First-principles data

According to HSE06, a Mo dopant on a Si site (Mo_Si) in 4H-carborundum (4H polytype, charge +1, spin 1/2, on the quasi-cubic site of Si, about Cs symmetry, nucleus: C with 3 Si at 1.89 to 1.91 Å and 1 Mo at 2.01 Å, 2.01 Å from the atom with the most spin) has an A_iso(¹³C) of -15.4 MHz, a ¹³C anisotropic hyperfine parameter b (A∥ = a + 2b) of 1.94 MHz, a Voronoi atomic spin population ρ of 0.018 electrons, a spin-up minus spin-down s occupation in the atom's PAW sphere of -0.002 electrons and a site-projected net spin of p character (PAW sphere) of -0.007 electrons.

At the HSE06 level, a defect pair of an Al substitutional and a C interstitial (Al_C–C_i) in carbon [Fd-3m] (charge -2, spin 1/2, about Cs symmetry, nucleus: C with 4 C at 1.43 to 1.60 Å, 2.25 Å from the atom with the most spin, mean of 2 alike) shows an A_iso(¹³C) of 35.0 MHz, a ¹³C anisotropic hyperfine parameter b (A∥ = a + 2b) of 3.31 MHz, a Voronoi atomic spin population ρ of 0.028 electrons, a spin-up minus spin-down s occupation in the atom's PAW sphere of 0.005 electrons and a site-projected net spin of p character (PAW sphere) of 0.014 electrons.